Computed values

Q: What does r2SCAN meta-GGA give for the (0001) face of Nb5 Ta2 [R$\bar{3}$m] (13.3 Å film)?
A: The mean nearest-neighbor separation is 2.732 Å, the distance between the top and bottom atomic planes of the slab is 11.66 Å and the minimum nearest-neighbour distance is 2.566 Å.

Q: What does r2SCAN meta-GGA give for the (001) face of Mg1 O8 Ti4 [F$\bar{4}$3m] (8.4 Å film)?
A: The mean nearest-neighbor separation is 1.929 Å, the distance between the top and bottom atomic planes of the slab is 6.369 Å and the minimum nearest-neighbour distance is 1.841 Å.

Q: What does DFT (PBEsol) give for a (001) film of Mg2YNi (about 12 Å thick (on the ordered crystal's own axes), with Cd for the outermost Mg)?
A: The mean nearest-neighbor separation is 2.697 Å, the out-of-plane distance between the outermost atoms is 11.10 Å and the first-neighbor distance from a substitutional site to the film's host atoms is 2.602 Å.

Q: What does DFT (PBEsol) give for the (110) face of Fe2 In1 Ti1 [P4/mmm] (6.4 Å film) (remark: doubtful)?
A: The mean nearest-neighbor separation is 2.514 Å, the distance between the top and bottom atomic planes of the slab is 4.967 Å and the minimum nearest-neighbour distance is 2.405 Å.